Calculated properties

According to r2SCAN+rVV10, CsAg2BiS3 (P21/c) has a valence-band separation E_v1 − E_v2 of 0.00 eV.
At the r2SCAN+rVV10 level, Pm₂TeS₂ (No. 164) shows a valence-band separation E_v1 − E_v2 of 0.26 eV.